Task: estimate the r2SCAN+rVV10 result for Mn substituting for Co at the coincidence interface of Si-terminated CoSi2(111) with two sheets of graphene (most stable site, one solute atom per 1.10 nm², matched at 3:7 surface cells, rotated by 10.9°, graphene strained by 0.1% and 0.1%) (remark: an idealized interface, with no sites tried inside the graphene).
Answer: d_min(Mn-Si) at the Mn solute 2.39 Å, Bader charge on the Mn solute atom 0.19 e, Hirshfeld-projected local moment on the Mn impurity atom 2.94 Bohr magnetons and Mn solute Voronoi volume 15.8 Å^3